Calculated properties

crystal; symmetry; system; theory; remark; result
hafnium tantalum silicide (HfTaSi2); R-3m; neutral Ta_Hf defect, cell size N_atoms = 28; PBEsol; -; density of states within about 0.4 eV of the Fermi level 0.505 states/eV per atom
hafnium molybdenum nitride (HfMoN2); P-6m2; neutral N_i defect, cell size N_atoms = 36; revPBE; -; density of states within about 0.4 eV of the Fermi level 0.444 states/eV per atom
lanthanum antimonide (La5Sb3); P63/mcm; neutral La_i defect, cell size N_atoms = 32; r2SCAN; -; density of states within about 0.4 eV of the Fermi level 0.925 states/eV per atom
ordered Hf0.25Ti0.75N; Pm-3m; neutral Ti_Hf defect, cell size N_atoms = 32; r2SCAN; -; density of states within about 0.4 eV of the Fermi level 0.408 states/eV per atom
Pt3LiPd; P2/m; -; PBEsol; -; "density of states within about 0.4 eV of the Fermi level 0.825 states/eV per atom; energy of mixing from Pt3Pd2 and Pt3Li2 in the R-3m structure -64.53 meV/atom"
titanium nickel silicide (TiNiSi2); P4/mmm; -; LDA; -; density of states within about 0.4 eV of the Fermi level 0.497 states/eV per atom
AlB2-type niobium diboride; -; Ti_Nb defect, 1/8 substitution; PBEsol; -; density of states within about 0.4 eV of the Fermi level 0.314 states/eV per atom
Ti3CN2; P-3m1; Hf_Ti defect (next to 3 C and 3 N), 1/12 substitution; PBE; -; density of states within about 0.4 eV of the Fermi level 0.363 states/eV per atom
vanadium platinum silicide (VPt2Si3); Pmc21; neutral antisite vanadium on the Si sublattice (9-fold site), cell size N_atoms = 24; r2SCAN; -; density of states within about 0.4 eV of the Fermi level 0.312 states/eV per atom
MnP-type platinum silicide; -; -; r2SCAN; -; density of states within about 0.4 eV of the Fermi level 0.228 states/eV per atom
MoSi2C3; P3m1; Sb substituting for Si (site 1 of 2), 12.5% Sb; rSCAN; -; density of states within about 0.4 eV of the Fermi level 0.358 states/eV per atom
hafnium cobalt nickel silicide (HfCoNiSi2); I-4m2; neutral V_Hf defect, cell size N_atoms = 25; PBEsol; -; density of states within about 0.4 eV of the Fermi level 0.672 states/eV per atom
intermetallic LaGa6; P4/nbm; -; LDA; doubtful; density of states within about 0.4 eV of the Fermi level 0.147 states/eV per atom
Hf2Ti3CN4; R3m; B substituting for N (site 3 of 4), 8.33% B; PBE; -; density of states within about 0.4 eV of the Fermi level 0.324 states/eV per atom
Hf3MoW2C3N3; P31m; -; PBE; -; density of states within about 0.4 eV of the Fermi level 0.364 states/eV per atom
Al2In2Sb3N; Cmm2; -; PBEsol; doubtful: this method may have relaxed the cell to another structure than the given one; density of states within about 0.4 eV of the Fermi level 0.271 states/eV per atom